Computed values

According to DFT (PBEsol), SiGe(010) (space group #69) (H-terminated 14.3 Å slab) has a calculated band gap of 0.4 eV. In experiments on Si0.5Ge0.5 (alloy, amorphous), the optical gap is 1.43 eV (film, hydrogenated a-Si,Ge:H, about 50 at.% Ge, magnetron sputtered, Tauc plot).

At the r2SCAN+rVV10 level, Br on the I site (Br_I) in a sheet of ThNI (dopant: Br, 25%) shows an electron affinity of 3.1 eV.

According to DFT (r2SCAN), As substituting for Ge in Zr3Ti3Ge2Si (space group P31m) (1 in 12) has a density of states N(E) averaged over approximately E_F ± 0.4 eV of 0.632 states/eV per atom.

At the PET-OMat-S (machine-learned potential) level, CoAu8(100) (space group #139) (13.0 Å slab) (remark: not the ground state) shows a specific surface energy of 0.9 J m⁻².

At the DFT (PBEsol) level, Cd on the Mg site (Cd_Mg) (site 4 of 7) in Mg14YSn (space group #38) (1 out of 42) shows a substitution energy E_sub of -0.3 eV.

According to DFT (r2SCAN), SnPb5SeTe2S3 (space group #6) (remark: doubtful: two programs disagree under PBEsol) has a CBM effective mass of 0.57 m_e.

According to hybrid DFT (HSE06), Sc5ZrAu4 (space group #123) has a calculated band gap of 0.0 eV.

According to vdW-DF-C09, ZrMnGe (space group #62) has a magnetic moment per atom of 0.6 μ_B/atom.

At the DFT (r2SCAN) level, Ba2GaSnAs(100) (space group #11) (15.0 Å slab) shows an E_vac − E_VBM of 2.9 eV.

According to DFT-LDA, RhCo (space group P3m1) (remark: doubtful: it includes the strain energy of another functional's geometry) has a formation energy per atom of 0.1 eV atom⁻¹.

At the vdW-DF level, Zr on the Ca site (Zr_Ca) in Ca2Mg3Ir (space group #194) (1 out of 12) shows a density of states N(E) averaged over approximately E_F ± 0.4 eV of 0.608 states/eV per atom.

At the HSE12s level, a neutral N vacancy defect (Vac_N) (next to 4 Ti and 2 Zr) in CrTi2ZrN4 (space group #123) (32 atoms/cell) (remark: doubtful) shows a total spin magnetic moment of the cell of 13.36 Bohr magnetons.